Formula	Space group	Theory	Formation energy per atom [eV per atom]
scandium carbide (Sc₁₅C₁₉)	P4/mnc, #128	r2SCAN meta-GGA	-0.56